DFT results

r²SCAN gives the indium vacancy complexed with hydrogen in the vicinity of the interface of amorphous Al2O3 with bixbyite-type In2O3(001) (at a depth of 3.7 Å from interface 1 in bixbyite In2O3) (remark: one site in one model; not checked against measurements) a binding energy (positive if bound) relative to interstitial H 7.3 Å into the bixbyite In2O3 (Fermi level at the VBM of bixbyite In2O3) of 1.19 eV, a binding energy (positive if bound) relative to interstitial H 7.3 Å into the bixbyite In2O3 (Fermi level at mid-gap of bixbyite In2O3) of 1.79 eV and a binding energy (positive if bound) relative to interstitial H 7.3 Å into the bixbyite In2O3 (Fermi level at the CBM of bixbyite In2O3) of 2.41 eV.